Relaxed structures from a DFT study of the reaction La-O + H2S → La-SH + H-O of one molecule with one La-O bond in amorphous La2Si2O7

They can include metastable forms, forms that only their symmetry keeps from distorting, and reference structures, such as a clean host or a free molecule. Many lattices were held, and may come from another functional. Learned potentials proposed many of the starting structures, and made any amorphous part.

A cell of the film with the gas or its products, at a minimum along the reaction's path (2 H, 20 La, 70 O, 1 S and 20 Si atoms), relaxed in r2SCAN+rVV10:
113
Lattice="11.8146 0.2902 0.0813 0.3112 12.132 0.1225 0.0809 0.1179 11.0929" pbc="T T T"
Si 0.459 2.534 0.075
O 7.049 2.522 0.287
O 3.92 8.624 0.299
O 6.553 8.314 0.391
La 8.471 6.9 0.567
Si 5.151 7.521 0.608
O 10.872 11.269 0.739
O 11.103 1.939 0.815
O 9.989 8.811 0.805
La 3.369 3.12 1.064
O 0.998 3.624 1.138
Si 3.506 10.059 1.054
O 4.869 10.866 1.328
La 0.601 5.894 1.448
O 7.83 11.753 1.463
O 7.303 4.944 1.594
Si 6.941 3.358 1.728
La 0.818 11.989 2.009
O 5.453 2.872 2.171
O 3.132 5.222 2.24
O 5.006 7.221 2.213
O 2.758 9.727 2.483
La 5.65 0.393 2.633
O 2.959 1.15 2.623
O 1.264 7.53 2.726
La 9.545 10.433 2.682
O 8.326 7.7 2.843
O 8.013 2.831 2.85
Si 4.158 6.11 3.09
O 9.952 0.342 3.216
H 11.226 3.664 3.17
O 10.722 5.755 3.219
O 11.946 10.182 3.171
Si 1.452 8.988 3.299
O 6.778 9.898 3.423
S 11.859 2.652 3.819
O 5.315 5.2 3.875
La 7.864 5.505 3.902
Si 7.528 8.584 3.953
Si 2.77 0.414 4.071
H 1.016 3.197 4.149
O 3.57 7.022 4.267
O 1.666 11.783 4.26
La 4.611 9.195 4.414
O 4.383 11.591 4.393
O 6.716 0.628 4.665
La 9.042 1.69 4.676
Si 10.91 5.84 4.83
O 6.608 7.604 4.803
O 1.991 9.007 4.842
O 8.814 9.248 4.851
O 4.509 3.174 5.229
O 10.769 7.437 5.336
O 2.658 1.443 5.356
Si 5.249 4.606 5.413
O 9.636 4.99 5.432
O 0.555 5.139 5.362
O 6.817 4.378 5.778
Si 9.693 8.459 5.974
Si 6.353 0.539 6.236
La 2.329 6.847 6.208
Si 3.781 2.18 6.257
La 0.904 10.54 6.295
O 4.411 5.451 6.489
O 10.763 12.308 6.596
O 4.921 1.115 6.777
O 4.596 9.245 6.752
O 7.7 1.2 6.865
O 8.691 7.555 6.874
O 10.398 9.531 6.933
O 6.626 11.091 6.902
O 10.267 2.7 6.964
La 0.618 3.557 7.206
O 1.181 8.405 7.467
Si 10.822 1.308 7.619
O 3.036 2.768 7.551
La 8.369 4.031 7.633
Si 5.637 9.98 7.709
O 0.584 1.232 7.791
O 2.289 11.004 8.028
La 9.005 11.293 7.955
O 1.251 5.58 8.136
Si 7.81 7.618 8.26
O 6.865 8.98 8.264
O 10.411 5.244 8.357
O 7.118 6.181 8.392
O 3.317 6.939 8.668
La 11.214 7.604 8.703
La 5.016 5.188 8.845
O 9.999 0.818 8.916
O 6.416 3.247 8.887
La 2.841 0.643 9.024
O 5.01 10.676 9.033
La 2.419 9.172 9.326
Si 2.2 5.984 9.415
O 8.892 7.856 9.436
O 7.058 0.715 9.674
O 11.636 9.694 9.801
O 11.833 3.711 9.886
Si 10.432 4.611 9.869
Si 6.268 2.098 10.02
O 9.182 3.623 9.967
O 2.907 4.727 10.116
O 9.134 10.683 10.164
O 1.277 6.969 10.329
O 4.72 1.859 10.444
O 5.207 6.319 10.838
La 6.759 10.691 10.837
O 1.805 1.693 10.857
O 10.554 5.827 10.941
Si 10.522 10.123 10.873
La 9.146 1.21 11.104
O 2.533 10.917 11.179

A cell of the film after the reaction (2 H, 20 La, 70 O, 1 S and 20 Si atoms), relaxed in r2SCAN+rVV10:
113
Lattice="11.8146 0.2902 0.0813 0.3112 12.132 0.1225 0.0809 0.1179 11.0929" pbc="T T T"
Si 0.443 2.541 0.07
O 7.056 2.495 0.272
O 3.904 8.627 0.324
O 6.544 8.302 0.378
La 8.477 6.887 0.548
Si 5.138 7.522 0.613
O 11.07 1.967 0.803
O 9.994 8.786 0.806
O 10.873 11.246 0.761
La 3.332 3.082 1.113
O 0.969 3.642 1.128
Si 3.495 10.083 1.059
La 0.587 5.907 1.397
O 4.878 10.841 1.37
O 7.818 11.73 1.45
O 7.28 4.934 1.55
Si 6.94 3.344 1.7
O 5.455 2.87 2.153
O 3.116 5.221 2.222
O 5.007 7.212 2.22
La 0.685 12.092 2.2
O 2.713 9.765 2.47
La 5.671 0.403 2.643
O 1.242 7.573 2.647
O 3 1.151 2.679
La 9.512 10.388 2.668
O 8.018 2.84 2.827
O 8.286 7.673 2.817
O 10.602 5.895 3.119
Si 4.144 6.095 3.08
O 9.929 0.307 3.172
H 11.257 3.531 3.267
Si 1.429 9.001 3.299
O 11.905 10.19 3.267
O 6.808 9.885 3.44
La 7.809 5.472 3.849
O 5.291 5.179 3.873
S 0.15 2.42 3.99
Si 7.524 8.547 3.955
Si 2.81 0.395 4.113
O 3.55 7.004 4.253
La 4.613 9.206 4.332
O 1.722 11.735 4.31
O 4.431 11.571 4.4
H 0.82 4.345 4.537
La 9.149 1.732 4.64
O 6.746 0.65 4.655
Si 10.818 5.896 4.706
O 6.595 7.574 4.798
O 2.003 8.985 4.831
O 8.841 9.175 4.832
O 0.587 5.162 5.072
O 4.448 3.186 5.241
Si 5.249 4.585 5.415
O 9.649 4.984 5.366
O 10.828 7.404 5.397
O 2.708 1.345 5.451
O 6.82 4.324 5.741
Si 9.705 8.428 5.982
Si 6.399 0.545 6.226
Si 3.807 2.162 6.3
La 2.508 6.96 6.294
La 0.919 10.526 6.3
O 4.474 5.455 6.519
O 10.787 12.295 6.609
O 4.598 9.217 6.694
O 4.999 1.16 6.806
O 7.756 1.182 6.862
O 8.708 7.504 6.862
O 10.394 9.508 6.937
O 6.633 11.086 6.875
O 10.271 2.689 7.011
La 0.637 3.483 7.188
O 1.188 8.411 7.482
Si 10.822 1.286 7.643
O 3.046 2.755 7.585
La 8.354 3.997 7.624
Si 5.637 9.958 7.662
O 0.584 1.23 7.828
O 1.296 5.564 8.026
La 9.005 11.274 7.958
O 2.277 10.986 8.057
Si 7.807 7.589 8.239
O 6.865 8.948 8.204
O 10.437 5.225 8.309
O 7.118 6.152 8.39
O 3.328 6.94 8.686
La 11.205 7.587 8.673
O 10.008 0.778 8.934
O 6.415 3.22 8.883
La 5.018 5.151 8.89
O 5.018 10.639 8.997
La 2.832 0.615 9.071
Si 2.189 5.954 9.363
O 8.886 7.848 9.415
La 2.373 9.175 9.383
O 7.052 0.689 9.661
Si 10.435 4.601 9.826
O 11.63 9.672 9.808
O 9.178 3.623 9.928
O 11.838 3.704 9.86
Si 6.263 2.068 10.015
O 2.88 4.704 10.084
O 9.129 10.663 10.175
O 1.237 6.922 10.264
O 4.72 1.837 10.457
O 5.178 6.316 10.85
La 6.736 10.681 10.828
O 1.799 1.708 10.875
O 10.549 5.824 10.891
Si 10.522 10.111 10.883
La 9.144 1.178 11.108
O 2.589 10.946 11.127

A cell of the film with the gas or its products, at a minimum along the reaction's path (2 H, 20 La, 70 O, 1 S and 20 Si atoms), relaxed in r2SCAN+rVV10:
113
Lattice="11.8146 0.2902 0.0813 0.3112 12.132 0.1225 0.0809 0.1179 11.0929" pbc="T T T"
Si 0.513 2.475 0.039
O 7.051 2.518 0.184
O 4.014 8.538 0.231
O 6.647 8.24 0.36
La 8.575 6.842 0.57
Si 5.247 7.44 0.561
O 10.102 8.739 0.729
O 10.919 11.228 0.67
O 11.172 1.888 0.84
La 3.43 3.074 1.037
Si 3.586 9.952 1.008
O 1.06 3.573 1.084
O 4.921 10.798 1.278
La 0.687 5.841 1.411
O 7.89 11.678 1.409
O 7.416 4.855 1.639
Si 7.008 3.272 1.672
La 0.946 11.849 1.861
O 5.516 2.824 2.14
O 3.186 5.199 2.186
O 5.093 7.155 2.167
O 2.845 9.59 2.435
La 5.71 0.328 2.601
O 2.99 1.132 2.558
O 8.103 2.548 2.639
La 9.642 10.333 2.615
H 11.369 2.335 2.668
O 1.307 7.405 2.801
O 8.391 7.77 2.831
Si 4.209 6.078 3.048
O 12.042 10.092 3.039
O 10.751 5.783 3.198
Si 1.524 8.896 3.265
O 10.336 12.336 3.315
H 11.335 4.077 3.434
O 6.771 9.91 3.414
O 5.348 5.155 3.84
S 11.79 2.851 3.858
La 7.861 5.567 3.912
Si 7.562 8.626 3.943
Si 2.771 0.403 4.005
O 1.653 11.787 4.149
O 3.636 7.004 4.223
O 4.37 11.555 4.324
La 4.638 9.185 4.412
O 6.724 0.582 4.635
La 9.108 1.59 4.581
Si 10.916 5.919 4.815
O 6.667 7.605 4.777
O 2.044 9.001 4.81
O 8.818 9.315 4.86
O 4.556 3.095 5.166
O 2.682 1.376 5.33
O 10.786 7.526 5.258
Si 5.279 4.532 5.364
O 9.632 5.095 5.427
O 0.538 5.192 5.372
O 6.851 4.324 5.721
Si 9.72 8.514 5.959
Si 6.385 0.503 6.207
Si 3.814 2.124 6.205
La 2.367 6.808 6.156
La 0.936 10.532 6.252
O 4.43 5.372 6.436
O 10.812 12.304 6.588
O 4.946 1.063 6.753
O 7.732 1.175 6.821
O 4.641 9.199 6.753
O 10.328 2.697 6.934
O 8.747 7.589 6.862
O 10.451 9.561 6.92
O 6.665 11.054 6.883
La 0.676 3.536 7.139
O 1.231 8.366 7.414
O 3.081 2.736 7.497
Si 10.868 1.306 7.61
La 8.422 4.001 7.581
Si 5.686 9.945 7.698
O 0.633 1.216 7.774
La 9.043 11.313 7.936
O 2.337 10.978 7.964
O 1.302 5.543 8.113
Si 7.849 7.58 8.239
O 10.474 5.209 8.326
O 7.14 6.146 8.285
O 6.909 8.95 8.275
O 3.379 6.892 8.624
La 11.267 7.569 8.672
O 6.457 3.182 8.781
La 5.061 5.123 8.79
O 10.035 0.835 8.912
La 2.891 0.625 8.955
O 5.043 10.644 9.014
La 2.504 9.133 9.245
Si 2.258 5.951 9.383
O 8.926 7.748 9.43
O 7.101 0.662 9.634
O 11.716 9.671 9.734
Si 10.489 4.57 9.833
Si 6.3 2.052 9.932
O 9.215 3.615 9.948
O 11.866 3.632 9.852
O 2.96 4.692 10.088
O 9.188 10.6 10.109
O 1.349 6.946 10.3
O 4.745 1.831 10.351
O 1.837 1.604 10.822
O 5.318 6.232 10.798
Si 10.591 10.076 10.803
La 6.821 10.622 10.798
O 10.644 5.779 10.912
La 9.162 1.198 11.13
O 2.579 10.808 11.164

A cell of the film with the gas or its products, at a minimum along the reaction's path (2 H, 20 La, 70 O, 1 S and 20 Si atoms), relaxed in r2SCAN+rVV10:
113
Lattice="11.8146 0.2902 0.0813 0.3112 12.132 0.1225 0.0809 0.1179 11.0929" pbc="T T T"
Si 0.494 2.474 0.088
O 7.019 2.564 0.155
O 4.015 8.594 0.261
O 6.648 8.3 0.414
La 8.542 6.846 0.549
Si 5.247 7.495 0.587
O 10.075 8.731 0.699
O 10.889 11.217 0.678
O 11.135 1.877 0.824
La 3.431 3.059 1.035
Si 3.557 10.026 1.005
O 1.048 3.513 1.2
O 4.885 10.897 1.244
La 0.717 5.818 1.37
O 7.889 11.658 1.413
Si 7.006 3.247 1.676
O 7.449 4.822 1.702
La 0.831 11.915 1.974
O 5.516 2.805 2.156
O 3.213 5.165 2.196
O 5.075 7.171 2.184
O 2.836 9.683 2.447
La 5.756 0.319 2.61
O 2.852 1.195 2.633
O 8.097 2.422 2.567
O 1.385 7.463 2.623
La 9.634 10.278 2.594
O 8.383 7.809 2.833
Si 4.217 6.064 3.058
O 12.015 10.085 3.067
O 10.858 5.745 3.159
Si 1.524 8.91 3.228
H 1.161 2.342 3.27
O 10.358 12.297 3.326
O 6.711 9.918 3.385
H 11.455 3.934 3.452
O 5.375 5.163 3.851
La 7.882 5.608 3.937
Si 7.52 8.654 3.933
Si 2.769 0.388 4.054
S 0.094 2.558 4.073
O 3.623 6.971 4.233
O 1.662 11.755 4.237
O 4.39 11.571 4.298
La 4.598 9.179 4.381
La 9.112 1.554 4.551
O 6.752 0.57 4.651
Si 10.955 5.948 4.769
O 6.636 7.619 4.759
O 2.024 8.949 4.782
O 8.735 9.371 4.88
O 10.652 7.557 5.094
O 4.545 3.118 5.176
O 2.705 1.356 5.382
Si 5.315 4.531 5.374
O 9.711 5.045 5.365
O 0.563 5.38 5.431
O 6.896 4.292 5.688
Si 9.66 8.512 5.92
Si 6.398 0.501 6.224
Si 3.828 2.145 6.234
La 2.45 6.823 6.221
La 0.908 10.473 6.246
O 4.515 5.38 6.475
O 10.839 12.295 6.605
O 4.611 9.202 6.719
O 4.974 1.093 6.766
O 7.756 1.158 6.829
O 8.716 7.551 6.822
O 10.314 2.684 6.91
O 10.428 9.517 6.898
O 6.653 11.053 6.896
La 0.652 3.576 7.098
O 1.228 8.359 7.428
O 3.085 2.771 7.512
Si 10.869 1.314 7.619
La 8.429 3.982 7.58
Si 5.659 9.931 7.68
O 0.621 1.277 7.814
La 9.058 11.301 7.932
O 2.283 10.99 7.968
O 1.338 5.538 8.13
Si 7.825 7.557 8.209
O 6.872 8.915 8.241
O 10.493 5.196 8.316
O 7.134 6.114 8.272
O 6.462 3.189 8.746
O 3.399 6.912 8.663
La 11.26 7.567 8.659
La 5.06 5.122 8.841
O 10.019 0.844 8.911
La 2.823 0.649 8.959
O 5.008 10.615 8.998
La 2.473 9.166 9.275
Si 2.259 5.983 9.406
O 8.901 7.742 9.399
O 7.067 0.677 9.638
O 11.666 9.696 9.695
Si 10.495 4.584 9.84
Si 6.279 2.075 9.911
O 9.221 3.629 9.947
O 11.888 3.686 9.916
O 9.151 10.609 10.106
O 2.943 4.757 10.184
O 4.717 1.892 10.313
O 1.324 6.994 10.279
O 1.835 1.634 10.844
O 5.379 6.295 10.809
Si 10.561 10.085 10.788
La 6.785 10.648 10.776
O 10.623 5.821 10.892
La 9.139 1.211 11.142
O 2.538 10.84 11.149

A cell of the film with the gas or its products, at a minimum along the reaction's path (2 H, 20 La, 70 O, 1 S and 20 Si atoms), relaxed in r2SCAN+rVV10:
113
Lattice="11.8146 0.2902 0.0813 0.3112 12.132 0.1225 0.0809 0.1179 11.0929" pbc="T T T"
Si 0.491 2.502 0.033
O 7.064 2.542 0.182
O 4.032 8.597 0.257
O 6.669 8.264 0.362
La 8.601 6.848 0.547
Si 5.258 7.483 0.567
O 10.132 8.751 0.653
O 10.935 11.249 0.685
O 11.143 1.886 0.774
Si 3.606 10.031 1.01
La 3.415 3.067 1.071
O 1.047 3.565 1.108
O 4.956 10.868 1.248
La 0.692 5.838 1.387
O 7.993 11.642 1.44
Si 7.022 3.27 1.683
O 7.448 4.852 1.664
La 1.008 12.028 1.881
O 5.529 2.824 2.145
O 3.213 5.202 2.174
O 5.108 7.182 2.171
O 2.871 9.707 2.45
La 9.676 10.215 2.543
La 5.783 0.32 2.636
O 2.97 1.086 2.567
O 8.111 2.504 2.631
O 1.33 7.553 2.581
O 8.386 7.921 2.801
Si 4.228 6.088 3.037
O 10.69 5.878 3.065
O 12.036 10.203 3.056
Si 1.522 8.982 3.218
H 11.344 3.631 3.327
O 6.708 9.983 3.441
O 10.306 12.242 3.63
O 5.387 5.185 3.825
La 7.887 5.663 3.887
Si 7.531 8.715 3.949
Si 2.798 0.383 4.038
S 11.854 2.619 4.053
O 3.621 6.995 4.207
O 1.704 11.722 4.213
H 11.091 12.079 4.182
O 4.424 11.568 4.344
La 4.6 9.199 4.409
O 6.716 0.712 4.678
La 9.053 1.888 4.704
Si 10.922 5.946 4.672
O 6.662 7.646 4.747
O 2.008 8.968 4.779
O 8.762 9.397 4.894
O 4.557 3.129 5.145
O 10.657 7.546 5.106
O 0.569 5.366 5.249
Si 5.341 4.534 5.34
O 9.699 5.035 5.315
O 2.73 1.36 5.353
O 6.929 4.272 5.628
Si 9.68 8.517 5.925
Si 6.388 0.576 6.246
Si 3.822 2.177 6.209
La 2.424 6.809 6.179
La 0.969 10.504 6.297
O 4.555 5.393 6.442
O 10.827 12.317 6.549
O 4.641 9.233 6.748
O 4.966 1.155 6.813
O 8.724 7.569 6.83
O 7.753 1.219 6.86
La 0.607 3.551 6.87
O 10.459 9.518 6.904
O 6.654 11.117 6.888
O 10.249 2.698 6.96
O 1.261 8.371 7.419
O 3.049 2.817 7.46
Si 10.868 1.315 7.585
La 8.4 4.08 7.614
O 0.63 1.266 7.708
Si 5.686 9.985 7.691
La 9.061 11.3 7.875
O 1.304 5.501 8.042
O 2.342 10.995 8.005
Si 7.832 7.597 8.217
O 6.929 8.991 8.238
O 10.477 5.229 8.276
O 7.102 6.175 8.279
O 3.361 6.875 8.612
La 11.271 7.579 8.653
O 6.484 3.216 8.783
La 5.025 5.112 8.829
La 2.844 0.698 8.935
O 10.066 0.796 8.884
O 5.056 10.655 9.023
Si 2.219 5.923 9.338
La 2.51 9.139 9.284
O 8.916 7.755 9.405
O 7.063 0.685 9.652
O 11.743 9.727 9.69
O 11.89 3.662 9.836
Si 10.52 4.586 9.785
Si 6.29 2.092 9.937
O 9.234 3.641 9.911
O 2.928 4.707 10.107
O 9.214 10.64 10.073
O 1.306 6.938 10.235
O 4.724 1.934 10.329
O 1.825 1.618 10.85
O 5.318 6.28 10.796
Si 10.626 10.13 10.763
La 6.842 10.64 10.78
O 10.647 5.811 10.853
La 9.175 1.207 11.062
O 2.594 10.868 11.161

A cell of the film with the gas or its products, at a minimum along the reaction's path (2 H, 20 La, 70 O, 1 S and 20 Si atoms), relaxed in r2SCAN+rVV10:
113
Lattice="11.8269 -0.1896 -0.4347 -0.1991 11.0832 0.3887 -0.4164 0.3654 11.9932" pbc="T T T"
La 5.905 4.202 0.096
Si 0.048 5.299 0.231
O 5.111 10.92 0.502
O 1.624 5.224 0.678
H 2.562 10.316 0.715
O 3.803 3.552 0.95
O 11.054 5.968 0.895
O 4.755 6.4 0.962
La 7.5 10.004 1.209
La 11.616 1.013 1.299
O 9.56 8.456 1.525
O 6.534 2.509 1.579
Si 2.448 4.108 1.608
O 8.727 0.89 1.763
La 4.086 1.178 1.823
O 6.971 7.717 1.825
O 0.895 8.789 1.844
O 1.528 2.814 1.962
La 8.837 6.129 2.22
Si 5.731 6.793 2.237
Si 7.836 2.051 2.461
O 6.348 5.328 2.592
O 3.287 9.605 2.603
O 8.884 3.379 2.697
O 1.77 0.237 2.767
O 5.814 10.095 2.948
O 2.592 4.895 3.022
Si 10.016 8.901 3.038
Si 1.64 9.698 3.002
O 11.05 10.153 2.992
La 0.957 6.633 3.238
O 10.927 4.831 3.308
O 4.807 7.56 3.325
O 11.16 2.08 3.487
Si 4.587 9.173 3.49
Si 10.239 3.409 3.693
O 10.667 7.534 3.674
O 4.096 2.263 3.811
O 7.246 1.715 3.937
O 8.761 9.5 3.882
O 1.509 8.772 4.337
La 2.052 2.936 4.492
La 5.718 3.881 4.506
O 8.387 6.367 4.59
O 4.473 9.614 5.041
La 6.871 10.509 5.115
O 9.843 3.635 5.253
La 10.626 10.821 5.329
O 1.203 5.535 5.522
O 3.638 4.399 5.592
La 10.57 5.929 5.644
O 8.865 0.192 6.012
O 6.151 5.931 6.002
Si 7.566 6.716 5.964
O 3.388 7.041 6.007
Si 2.7 5.596 6.176
O 7.283 8.295 6.319
La 2.612 9.246 6.38
O 6.987 3.27 6.459
O 1.105 11.197 6.498
O 11.371 1.484 6.637
O 2.055 2.575 6.886
La 9.2 2.246 7.029
O 8.616 6.14 7.148
O 10.485 9.233 7.093
Si 1.104 1.31 7.184
O 6.18 10.85 7.572
O 5.052 2.063 7.727
O 2.72 5.389 7.83
Si 5.106 0.419 7.862
Si 6.236 3.214 7.859
La 4.966 6.753 7.909
O 3.484 10.919 7.853
O -0.203 7.114 8.042
Si 11.065 8.312 8.277
La 8.173 9.585 8.251
O 5.47 4.455 8.513
O 3.077 8.222 8.552
O 9.491 0.378 8.81
O 1.506 0.954 8.769
O 10.248 3.94 8.768
O 7.433 2.616 8.856
La 3.127 3.332 8.875
O 6.924 7.523 9.212
O 9.773 8.093 9.297
H 0.788 1.234 9.405
O 5.086 0.212 9.514
La 8.829 5.824 9.471
La 1.575 6.618 9.6
O 0.414 9.059 9.701
O 1.085 4.156 9.863
La 2.646 10.012 10.006
Si 10.137 0.899 10.155
Si -0.407 3.659 10.22
O -0.335 2.001 10.275
Si 7.769 2.58 10.478
O 4.01 6.012 10.482
O 11.29 6.355 10.451
O 4.608 2.573 10.715
O 9.252 2.093 10.822
Si 6.854 7.964 10.806
Si 5.284 1.121 10.874
O 7.554 4.069 10.976
O 7.668 9.343 10.994
O 6.9 1.337 11.055
O 5.245 8.307 11.075
O 11.021 3.956 11.353
O 2.593 8.079 11.378
Si 3.996 7.319 11.46
O 7.474 6.674 11.592
La 10.722 8.684 11.627
S 1.723 0.627 11.71
O 10.226 10.964 11.746

A cell of the film with the gas or its products, at a minimum along the reaction's path (2 H, 20 La, 70 O, 1 S and 20 Si atoms), relaxed in r2SCAN+rVV10:
113
Lattice="11.8269 -0.1896 -0.4347 -0.1991 11.0832 0.3887 -0.4164 0.3654 11.9932" pbc="T T T"
La 11.231 8.503 -0.099
La 5.776 4.18 0.197
O 4.971 10.86 0.438
O 1.583 5.082 0.494
H 2.449 9.956 0.68
O 11.109 6.051 0.929
O 4.743 6.447 0.945
O 3.694 3.496 0.989
La 7.479 9.947 1.231
La 11.425 1.051 1.37
O 9.499 8.415 1.548
Si 2.285 4.044 1.559
O 6.496 2.498 1.689
O 8.696 0.879 1.791
La 3.91 1.111 1.785
O 1.392 2.72 1.842
O 6.978 7.667 1.845
O 0.938 8.714 2.098
La 8.868 6.071 2.208
Si 5.708 6.78 2.244
Si 7.828 2.043 2.513
O 6.27 5.293 2.596
O 8.902 3.356 2.723
O 1.646 0.29 2.83
O 3.215 9.67 2.874
O 5.769 10.103 2.924
O 2.335 4.819 2.981
O 10.944 10.123 2.956
Si 9.925 8.857 3.066
Si 1.558 9.75 3.211
O 4.768 7.564 3.304
O 10.894 4.828 3.38
La 0.902 6.64 3.442
O 11.145 2.065 3.584
Si 4.603 9.166 3.565
O 10.604 7.518 3.701
O 4.062 2.163 3.776
Si 10.225 3.401 3.769
O 8.632 9.454 3.821
O 7.323 1.716 4.027
La 2.012 2.791 4.521
La 5.688 3.813 4.501
O 8.388 6.359 4.579
O 1.308 8.965 4.611
O 4.642 9.523 5.133
La 6.923 10.513 5.078
O 9.825 3.598 5.325
La 10.874 10.684 5.328
O 3.564 4.385 5.478
O 1.14 5.606 5.712
O 6.093 5.891 5.84
La 10.492 5.887 5.81
Si 7.502 6.684 5.901
O 1.514 0.386 5.975
O 3.332 7.039 6.015
Si 2.704 5.563 6.213
O 7.174 8.249 6.35
O 8.834 11.027 6.361
O 7.04 3.266 6.478
La 2.712 9.306 6.467
O 10.408 8.787 6.703
O 11.377 1.159 6.796
O 1.766 2.835 6.915
La 9.175 2.053 6.962
O 8.474 6.127 7.147
O 6.714 0.144 7.257
Si 1.167 1.358 7.258
O 3.829 10.982 7.661
Si 5.306 0.618 7.844
O 5.077 2.279 7.844
La 5.078 6.794 7.835
Si 6.37 3.313 7.916
O 2.933 5.323 7.853
O 11.33 6.737 7.986
Si 11.306 8.351 7.958
La 8.208 9.531 8.156
O 10.155 3.867 8.482
O 0.996 9.07 8.486
O 6.051 4.704 8.627
O 3.504 8.27 8.578
O 1.88 1.037 8.686
O 9.649 0.392 8.883
O 7.503 2.58 8.923
La 2.891 3.215 8.987
O 7.112 7.562 9.217
H 10.441 10.067 9.226
O 10.499 9.064 9.283
La 8.446 5.471 9.417
O 5.183 0.294 9.472
La 1.74 6.73 9.502
Si 11.31 3.674 9.6
O 0.965 4.401 9.71
La 2.822 10.135 9.874
Si 10.211 1.069 10.217
O -0.331 2.273 10.449
O 4.077 6.045 10.49
Si 7.713 2.526 10.569
O 4.561 2.559 10.769
Si 7.011 7.95 10.827
Si 5.255 1.115 10.9
O 9.232 2.194 10.891
O 10.705 4.582 10.89
O 7.851 9.309 11.021
O 6.871 1.276 11.148
O 7.396 3.98 11.103
O -0.113 7.217 11.083
O 5.417 8.308 11.111
O 2.725 8.197 11.273
Si 4.095 7.384 11.42
O 7.578 6.615 11.569
O 10.181 11.124 11.827
Si -0.32 5.989 12.103
S 1.331 11.294 12.057

A cell of the film after the reaction (2 H, 20 La, 70 O, 1 S and 20 Si atoms), relaxed in r2SCAN+rVV10:
113
Lattice="11.8269 -0.1896 -0.4347 -0.1991 11.0832 0.3887 -0.4164 0.3654 11.9932" pbc="T T T"
La 11.3 8.512 -0.076
La 5.739 4.139 0.219
O 1.609 5.055 0.448
O 5.047 10.813 0.435
O 11.152 6.034 0.928
O 4.738 6.412 0.947
O 3.669 3.421 1.013
La 7.465 9.925 1.23
La 11.39 1.046 1.379
Si 2.257 4.011 1.545
O 9.511 8.407 1.52
O 6.482 2.457 1.704
O 8.692 0.858 1.792
La 3.998 1.032 1.819
O 1.296 2.738 1.816
O 6.973 7.645 1.838
O 0.963 8.722 2.139
La 8.887 6.061 2.191
Si 5.705 6.758 2.242
Si 7.831 2.024 2.518
O 6.265 5.27 2.595
O 8.904 3.339 2.71
O 1.626 0.314 2.898
O 5.738 10.109 2.943
O 2.314 4.796 2.963
Si 9.917 8.842 3.048
O 3.202 9.681 2.973
O 10.931 10.113 2.951
O 4.762 7.551 3.292
Si 1.538 9.772 3.264
O 10.89 4.816 3.378
La 0.907 6.632 3.461
O 11.136 2.048 3.602
Si 4.604 9.143 3.603
O 10.596 7.502 3.679
O 4.076 2.128 3.8
Si 10.223 3.39 3.766
O 8.606 9.424 3.782
O 7.337 1.707 4.037
La 2.015 2.748 4.51
La 5.687 3.795 4.503
O 8.4 6.342 4.571
O 1.248 8.997 4.665
La 6.944 10.494 5.078
O 4.686 9.466 5.178
O 9.809 3.593 5.317
La 10.913 10.666 5.332
O 3.559 4.376 5.458
O 1.129 5.584 5.72
O 6.095 5.892 5.818
La 10.49 5.857 5.826
Si 7.51 6.676 5.888
O 1.533 0.371 6.014
O 3.309 7.035 5.979
Si 2.701 5.553 6.196
O 7.193 8.24 6.343
O 8.856 11.017 6.346
O 7.042 3.267 6.477
La 2.719 9.307 6.477
O 10.417 8.796 6.724
O 11.393 1.155 6.815
La 9.174 2.039 6.943
O 1.797 2.817 6.923
O 8.466 6.111 7.141
O 6.729 0.142 7.245
Si 1.183 1.351 7.29
O 3.836 10.978 7.672
Si 5.322 0.605 7.844
O 2.956 5.33 7.832
La 5.091 6.802 7.801
O 5.1 2.265 7.858
Si 6.38 3.317 7.918
O 11.322 6.738 8.002
Si 11.312 8.352 7.979
La 8.217 9.532 8.161
O 10.16 3.907 8.422
O 1.005 9.065 8.513
O 6.026 4.703 8.619
O 3.514 8.261 8.572
O 1.894 1.038 8.726
O 9.603 0.409 8.876
O 7.531 2.619 8.93
La 2.937 3.238 8.966
O 7.116 7.559 9.204
H 10.451 10.069 9.24
O 10.505 9.071 9.304
La 8.446 5.477 9.415
O 5.216 0.266 9.469
Si 11.312 3.703 9.54
La 1.748 6.724 9.485
O 0.979 4.397 9.664
La 2.848 10.114 9.908
Si 10.196 1.086 10.195
O -0.358 2.295 10.369
O 4.053 5.991 10.501
Si 7.725 2.546 10.578
O 4.556 2.515 10.78
O 10.716 4.611 10.835
Si 7.013 7.952 10.814
Si 5.288 1.088 10.895
O 9.245 2.215 10.908
H 1.146 1.154 11.003
O 7.8 9.342 10.999
O 6.898 1.281 11.137
O 7.381 3.991 11.124
O -0.079 7.235 11.088
O 5.408 8.254 11.098
O 2.727 8.165 11.264
Si 4.088 7.339 11.419
O 7.632 6.639 11.553
O 10.23 11.133 11.783
Si -0.292 5.988 12.085
S 1.393 11.241 12.175
